Calculated properties

| formula | case | method | remark | electronic energy change of the reaction, ΔE [eV] | Gibbs free energy change at 200 °C for gaseous reactants and products each at 1 bar [eV] | Gibbs free energy change at 300 °C for gaseous reactants and products each at 1 bar [eV] | Gibbs free energy change at 400 °C for gaseous reactants and products each at 1 bar [eV] |
|---|---|---|---|---|---|---|---|
| reaction NiCl2(g) + 15/4 SiH3Cl(g) → NiSi2(s) + 1/2 SiCl4(g) + 5/4 SiHCl3(g) + 5 H2(g) | - | r²SCAN+rVV10//rev-vdW-DF2 | this method missed its lab check, putting depositions too far uphill | -4.38 | -5.00 | -5.10 | -5.21 |
| the reaction Rh(Me-amd)(CO)2(g) → Rh(s) + CH3NC(CH3)NCH2(g) + 2 CO(g) + 1/2 H2(g) | Me-amd: N,N'-dimethylacetamidinate | rev-vdW-DF2 | this method missed its lab check, putting depositions too far uphill | 2.49 | 0.56 | 0.22 | -0.12 |
| reaction WBr5(g) + 9 SiH3Cl(g) → WSi2(s) + 5/2 SiBr2(g) + 9/2 SiCl2(g) + 27/2 H2(g) | - | rev-vdW-DF2 | this method missed its lab check, putting depositions too far uphill | 4.92 | -1.97 | -3.24 | -4.53 |
| reaction Ru(acac)3(g) + 8 O3(g) → Ru(s) + 15 CO2(g) + 21/2 H2(g) | acac: acetylacetonate | rev-vdW-DF2 | this method missed its lab check, putting depositions too far uphill | -56.02 | -67.76 | -69.84 | -71.93 |
| the reaction Sc(Me-amd)3(g) + 3 [Al(CH3)2Cl]2(g) → Al3Sc(s) + 3 Al(CH3)Cl2(g) + 3 CH3CHNCH3(g) + 9/2 C2H4(g) + 3 HCN(g) + 6 H2(g) | Me-amd: N,N'-dimethylacetamidinate | rev-vdW-DF2 | this method missed its lab check, putting depositions too far uphill | 17.10 | 5.46 | 3.39 | 1.33 |
| the reaction MoOCl4(g) + 4/3 Al(CH3)3(g) → Mo(s) + 4/3 AlCl3(g) + CO(g) + 3/2 H2(g) + 3 CH3(g) | - | rev-vdW-DF2 | this method missed its lab check, putting depositions too far uphill | 4.24 | 0.90 | 0.32 | -0.26 |
| the reaction CoCp(CO)2(g) + 1/2 H2(g) → Co(s) + CpH(g) + 2 CO(g) | - | RPBE//rev-vdW-DF2 | this method missed its lab check, putting depositions too far uphill | 1.48 | 0.33 | 0.10 | -0.13 |
| the reaction 2 Ni(CO)4(g) + SiH4(g) → Ni2Si(s) + 8 CO(g) + 2 H2(g) | - | RPBE//rev-vdW-DF2 | this method missed its lab check, putting depositions too far uphill | 3.75 | -1.09 | -2.01 | -2.92 |